DFT results

We ran DFT (r2SCAN) on a neutral copper antisite on the aluminum site (CuAl) in AlCu (C2/m) (aluminum-rich, 36 atoms/cell) (remark: doubtful: it includes the strain energy of another functional's geometry) and found that its formation energy E_f is 0.22 eV.